Calculated properties

compound  symmetry  method  DOS(EF) (with SOC) [per eV per atom]
Hf₄AlC₂Te  P6̄m2, #187  r²SCAN  0.16